Calculated properties

PET-OMat-S (machine-learned potential) run on Hf₆MoGa₂ in P-62m, #189 finished: arithmetic mean of the Voigt and Reuss shear moduli = 28.41 GPa, Young's modulus E in the Hill approximation = 78.54 GPa, elastic tensor component C11 = 149.0 GPa, elastic tensor component C12 = 83.69 GPa, elastic tensor component C13 = 107.2 GPa, elastic tensor component C33 = 112.2 GPa